- NaSbS2, (001) thin film, roughly 11 angstroms thick: HSE06 IP 4.91 eV
- K2VCl3F [Immm], (010) surface, 4.9 Å film: HSE12s (remark: not the ground state) IP 5.16 eV